Within LAK on r²SCAN geometries, R3m InGaZnO4 with 25% of the Ga atoms replaced by Ce (3.1×10²¹ cm⁻³) (crystalline, Ga and Zn in distinct layers, ordered neutral dopants, lattice constants fixed at pristine r2SCAN values, SOC neglected) (remark: not checked against measurements; dopant states pin the Fermi level, so the carrier count is an estimate) is found to have an E_F − E_C (rigid-band approximation, undoped host at the same electron concentration) of 0.680 eV and a DOS(E_F) of the pristine host under equivalent rigid-band electron doping of 1e+21 per eV per cm³.
Within TASK on r²SCAN geometries, P-doped Ge (Fd-3m, 8.1×10²⁰ cm⁻³, 1.85 at.% substitutional P) (periodically repeated neutral dopants, lattice constants fixed at the undoped r2SCAN values, no SOC, L-point conduction band edge) (remark: not checked against measurements) is found to have an E_F − E_C (rigid-band approximation, undoped host at the same electron concentration) of 0.458 eV and a DOS(E_F) of the pristine host under equivalent rigid-band electron doping of 3.9e+21 per eV per cm³.
monoclinic β-Ga2O3 (C2/m) with 1.67% of the Ga atoms replaced by Ta (6.3×10²⁰ cm⁻³) (periodically repeated neutral dopants, site with 6 O neighbors, r2SCAN lattice constants of the pristine host, no SOC) was studied in TASK on r²SCAN geometries (remark: not checked against measurements), where its E_F relative to the CB edge (undoped host, equal number of excess electrons, jellium countercharge) equals 0.776 eV.
R3m InGaZnO4 with 25% of the Ga atoms replaced by Ge (3.1×10²¹ cm⁻³) (crystalline, Ga and Zn in distinct layers, ordered neutral dopants, lattice constants fixed at pristine r2SCAN values, SOC neglected) was studied in HSE06 on r²SCAN geometries (remark: not checked against measurements), where its E_F relative to the CB edge (undoped host, equal number of excess electrons, jellium countercharge) equals 2.116 eV.
GaAs (F-43m) with Ge on 6.25% of the Ga sites (1.4×10²¹ cm⁻³) (periodic array of neutral dopants, at the undoped r2SCAN lattice, no spin-orbit coupling) was studied in TASK on r²SCAN geometries (remark: not checked against measurements), where its E_F − E_C (rigid-band approximation, undoped host at the same electron concentration) equals 0.816 eV and its DOS(E_F) of the pristine host under equivalent rigid-band electron doping equals 6.2e+21 per eV per cm³.
Within r2SCAN, 3C-SiC:P (F-43m, 1.56% of C sites, [P] = 7.6×10²⁰ cm⁻³) (periodically repeated neutral dopants, lattice constants fixed at the undoped r2SCAN values, no SOC) (remark: not checked against measurements) is found to have an E_F relative to the CB edge (undoped host, equal number of excess electrons, jellium countercharge) of 0.422 eV.
SnO2 (P42/mnm) doped on the Sn site at an atomic ratio Sb/(Sb + Sn) = 3.12% (8.6×10²⁰ cm⁻³) (periodically repeated neutral dopants, lattice constants fixed at the undoped r2SCAN values, no SOC) was studied in r2SCAN (remark: not checked against measurements), where its E_F − E_CBM equals 1.102 eV.
Within TASK on r²SCAN geometries, S-doped InAs (F-43m, 6.25% of As sites substituted, 1.1×10²¹ cm⁻³) (regular array of uncharged dopant atoms, r2SCAN+rVV10-optimized cell of the undoped host, spin-orbit effects omitted) (remark: not checked against measurements; the sampled k-points may miss some valleys) is found to have an E_F relative to the CB edge (undoped host, equal number of excess electrons, jellium countercharge) of 1.399 eV.
Within TASK on r²SCAN geometries, Si3Ge in the P-4m2 structure with 2.08% substitution of Si by Bi (7.5×10²⁰ cm⁻³) (ordered alloy, periodic array of neutral dopants, site beside 2 Si and 2 Ge, at the undoped r2SCAN lattice, site symmetry mm2, no spin-orbit coupling) (remark: not checked against measurements; another form is close in energy, and other methods may prefer it) is found to have an E_F − E_C (rigid-band approximation, undoped host at the same electron concentration) of 0.456 eV and a DOS(E_F) of the pristine host under equivalent rigid-band electron doping of 4e+21 per eV per cm³.
Within r2SCAN, In2O3 (Ia-3) with Hf on 3.12% of the In sites (9.5×10²⁰ cm⁻³) (periodic array of neutral dopants, site beside 6 O, at the undoped r2SCAN lattice, site symmetry 2, no spin-orbit coupling) (remark: not checked against measurements; another form is close in energy, and other methods may prefer it) is found to have an E_F relative to the CB edge (undoped host, equal number of excess electrons, jellium countercharge) of 1.212 eV.
Within r2SCAN, R3m InGaZnO4 with 11.1% of the In atoms replaced by Sn (1.4×10²¹ cm⁻³) (crystalline, Ga and Zn in distinct layers, ordered neutral dopants, lattice constants fixed at pristine r2SCAN values, SOC neglected) (remark: not checked against measurements) is found to have an E_F relative to the CB edge (undoped host, equal number of excess electrons, jellium countercharge) of 1.344 eV.
Sb-doped SiGe (F-43m, 6.25% of Si sites substituted, 1.5×10²¹ cm⁻³) (ordered alloy, neutral dopants in a periodic supercell, undoped r2SCAN lattice parameters, without SOC) was studied in LAK on r²SCAN geometries (remark: not checked against measurements; the sampled k-points may miss some valleys), where its E_F relative to the CB edge (undoped host, equal number of excess electrons, jellium countercharge) equals 0.348 eV.
InGaZnO4 (space group R3m) with 6.25% Ge substitution on the In sublattice (7.7×10²⁰ cm⁻³) (crystalline, Ga and Zn in distinct layers, ordered neutral dopants, lattice constants fixed at pristine r2SCAN values, SOC neglected) was studied in r2SCAN (remark: not checked against measurements), where its E_F − E_CBM equals 0.997 eV.
Within r2SCAN, β-Ga2O3 (C2/m) with Ti on 2.5% of the Ga sites (9.5×10²⁰ cm⁻³) (periodic array of neutral dopants, site beside 6 O, at the undoped r2SCAN lattice, no spin-orbit coupling) (remark: not checked against measurements; dopant states pin the Fermi level, so the carrier count is an estimate) is found to have an E_F − E_CBM of 0.331 eV.
4H-SiC (P63mc) with a substitutional P concentration of 1.3×10²¹/cm³ (2.78% of C lattice sites) (ordered neutral h-site dopants, 4 Si neighbors, undoped-host lattice (r2SCAN), site sym. 3m, w/o SOC) was studied in HSE06 on r²SCAN geometries (remark: not checked against measurements; another form is close in energy, and other methods may prefer it), where its E_F − E_CBM equals 0.353 eV.
diamond-cubic Ge (Fd-3m) with 3.12% of its atoms replaced by P (1.4×10²¹ cm⁻³) (periodically repeated neutral dopants, lattice constants fixed at the undoped r2SCAN values, no SOC, L-point conduction band edge) was studied in LAK on r²SCAN geometries (remark: not checked against measurements; the sampled k-points may miss some valleys), where its E_F relative to the CB edge (undoped host, equal number of excess electrons, jellium countercharge) equals 0.483 eV.